DFT results

## low-cristobalite SiO2(101) with 4.9 single silanol groups per square nanometre, reaction O-Fe(C5H5)* + N2H4 → O-Fe(NHNH2)* + CpH (co-reactant's ligand exchange; following O-H* + FeCp2 → O-Fe(C5H5)* + CpH; the grafted Fe is bonded to one O and one OH of the surface), 1.63 nm² simulation cell
rev-vdW-DF2//r2SCAN+rVV10 results
remark: not checked against measurements
adsorption energy before reaction (negative if bound): -1.06 eV
reaction energy ΔE, separated reactants → separated products: 0.59 eV
best-site reaction energy including product desorption, from separated reactants to separated products (best of the sites found): 0.53 eV
pre-desorption reaction energy, from separated reactants to adsorbed products: -0.51 eV
desorption energy of the gaseous product: 1.10 eV